Calculated properties

Q: What does PBEsol give for monoclinic InBi2Te3SeCl (space group Cm)?
A: The Debye characteristic temperature from elastic data is 137.8 K.

Q: What does PBEsol give for orthorhombic ZrHfCN (space group Pmm2)?
A: The Debye characteristic temperature from elastic data is 553.5 K.

Task: estimate the PBEsol result for tetragonal Sc2MgGeN4 (space group I-42m).
Answer: Debye characteristic temperature from elastic data 508.1 K

Q: What does PBEsol give for orthorhombic CuRu2W (space group Ama2)?
A: The Debye characteristic temperature from elastic data is 408.9 K.

Q: What does r2SCAN give for orthorhombic PbHfO4 (space group Cmmm)?
A: The Debye characteristic temperature from elastic data is 408.5 K.

Q: What does PBEsol give for monoclinic NbBiBa2O6 (space group C2/m)?
A: The Debye characteristic temperature from elastic data is 330.5 K.

Q: What does PBEsol give for monoclinic HgCd3S3Te (space group Cm)?
A: The Debye characteristic temperature from elastic data is 179.3 K.

Q: What does PBEsol give for trigonal In4NP2Sb (space group P3m1)?
A: The Debye characteristic temperature from elastic data is 236.5 K.

Task: estimate the MACE-MPA-0 (machine-learned potential) result for Al3Sb2As (space group Cm).
Answer: Debye characteristic temperature from elastic data 283.2 K

Q: What does optB88-vdW give for Sr4As2HBr (space group R-3m)?
A: The Debye characteristic temperature from elastic data is 211.1 K.

Task: estimate the PBEsol result for RbNaCdSnCl6 (space group R3).
Answer: Debye characteristic temperature from elastic data 177.2 K

Task: estimate the PBEsol result for Sr2H2O2ClBr (space group P3m1).
Answer: Debye characteristic temperature from elastic data 260.6 K

Task: estimate the PET-OMAD-S (machine-learned potential) result for monoclinic CdK2Br2Cl2 (space group C2/m).
Answer: Debye characteristic temperature from elastic data 174.9 K

Task: estimate the PBEsol result for monoclinic ScGaRb2O4 (space group P2/m).
Answer: Debye characteristic temperature from elastic data 454.1 K

Q: What does WC give for rhombohedral SrCaSeTe (space group R3m)?
A: The Debye characteristic temperature from elastic data is 260.6 K.

Task: estimate the N12 result for MgSiO3 (space group R3c).
Answer: Debye characteristic temperature from elastic data 1010 K
Experimentally, MgSiO3 (enstatite, Pbca) has a Debye temperature of 731 K (298 K, from elastic constants, from room-temperature elastic moduli).

Task: estimate the HSE06 result for tetragonal TaCaO3 (space group P4/mbm).
Answer: Debye characteristic temperature from elastic data 477.1 K

Q: What does PBEsol give for rhombohedral Cu2LiBa (space group R3m)?
A: The Debye characteristic temperature from elastic data is 177.5 K.

Q: What does PBEsol give for trigonal ZnCdMgS3 (space group P3m1)?
A: The Debye characteristic temperature from elastic data is 281.4 K.

Q: What does PBEsol give for monoclinic Cu2La2Mg2Si3Ge (space group C2)?
A: The Debye characteristic temperature from elastic data is 379.1 K.

Task: estimate the HSE06 result for LiCu2SbS4 (space group I-42m).
Answer: Debye characteristic temperature from elastic data 299.9 K

Task: estimate the PBEsol result for rhombohedral Sn2CdMgO6 (space group R3).
Answer: Debye characteristic temperature from elastic data 500.4 K

Task: estimate the PBEsol result for trigonal SnTlYI6 (space group P312).
Answer: Debye characteristic temperature from elastic data 90.46 K

Q: What does HSE06 give for NbRuGe (space group P-6m2)?
A: The Debye characteristic temperature from elastic data is 430.1 K.

Q: What does PBEsol give for tetragonal InPtTi2 (space group P4/mmm)?
A: The Debye characteristic temperature from elastic data is 294.0 K.

Q: What does HSE06 give for trigonal CuAgF6 (space group P312)?
A: The Debye characteristic temperature from elastic data is 416.6 K.

Q: What does PBEsol give for VW3CN3 (space group Pmm2)?
A: The Debye characteristic temperature from elastic data is 648.6 K.

Task: estimate the PBEsol result for orthorhombic Ru2GeSb (space group Pmc2_1).
Answer: Debye characteristic temperature from elastic data 372.4 K

Task: estimate the PBEsol result for orthorhombic Ni4Cs2Se3S (space group Amm2).
Answer: Debye characteristic temperature from elastic data 197.4 K

Q: What does PET-OMAD-S (machine-learned potential) give for orthorhombic Al5P4Sb (space group Imm2)?
A: The Debye characteristic temperature from elastic data is 421.8 K.

Task: estimate the HSE06 result for orthorhombic Ni2LaCaSi4 (space group Amm2).
Answer: Debye characteristic temperature from elastic data 461.7 K

Q: What does HSE06 give for hexagonal AlYCO (space group P6_3mc)?
A: The Debye characteristic temperature from elastic data is 688.3 K.